Mo2Mn intermetallic in I4/mmm, no. 139, on the lattice of Nb2Mn / r²SCAN / density of states within about 0.2 eV of the Fermi level: 0.953 states/eV per atom / mean Fermi velocity: 3.407 10⁵ m/s / spin polarisation near the Fermi level: 32.36 % / largest spin moment on one atom: 3.521 μB
barium lead arsenide (BaPbAs) in P21/m, no. 11 / TM / density of states within about 0.2 eV of the Fermi level: 0.640 states/eV per atom
manganese germanide (Mn8Ge) in I4/mmm, no. 139, +0.8% biaxial strain in the (001) plane / PBEsol / density of states within about 0.2 eV of the Fermi level: 1.218 states/eV per atom / energy relative to the unstrained cell: 1.128 meV/atom / mean in-plane stress, positive in tension: 2.151 GPa
scandium indium sulfide (Sc2InS) in R-3m, no. 166 / HSE06 / density of states within about 0.2 eV of the Fermi level: 0.398 states/eV per atom / mean Fermi velocity: 4.560 10⁵ m/s